| Formula | Space group | Case | Functional | Result |
|---|---|---|---|---|
| bixbyite indium oxide | Ia-3, cubic | F<sub>i</sub> | HSE06 | d<sub>NN</sub>(F–In) at q = +1 2.27 Å; d<sub>NN</sub>(F–In) at q = 0 2.14 Å; d<sub>NN</sub>(F–In) at q = -1 2.23 Å |
| indium antimonide-I | - | F<sub>Sb</sub> | HSE06 | d<sub>NN</sub>(F–In) at q = +2 2.23 Å; distance of the F atom from the lattice site, charge +2 1.05 Å; d<sub>NN</sub>(F–In) at q = 0 2.25 Å; distance of the F atom from the lattice site, charge 0 1.21 Å |
| In4AsP3 | P-43m | F on P's site, an ordered alloy | DD-RSH-CAM | d<sub>NN</sub>(F–In) at q = +2 2.18 Å; distance of the F atom from the lattice site, charge +2 0.82 Å; d<sub>NN</sub>(F–In) at q = 0 2.16 Å; distance of the F atom from the lattice site, charge 0 1.20 Å |